Calculated properties

DFT-HSE06 predicts that Bi replacing Mo (site 3 of 3) in TaMo3Se8 (tantalum molybdenum selenide) (No. 6) (substitution level 1/6) has a N(E) within ~0.4 eV of E_F of 0.242 states/eV per atom.
DFT-PBEsol gives ordered Hf0.5Ti0.5WO4 (No. 44) a min. optical phonon freq. at Γ (imag. as negative) of 84.18 cm⁻¹.
rVV10 predicts that HfTaSn2S8 (hafnium tantalum tin sulfide) (No. 12) has a N(E) within ~0.4 eV of E_F of 0.260 states/eV per atom.
DFT-HSE06 predicts that intermetallic Mg4Au2In (No. 166) (remark: doubtful: it includes the strain energy of another functional's geometry) has a ΔH_f of -0.39 eV per atom.